Simulation summary

According to HSE06, orthorhombic Hf2SnO6 in Pbcn has a theoretical band gap of 5.45 eV.

According to DD-r2SCANH with spin-orbit coupling, cubic BaPbHf2O6 in Fm-3m has a theoretical band gap of 4.53 eV.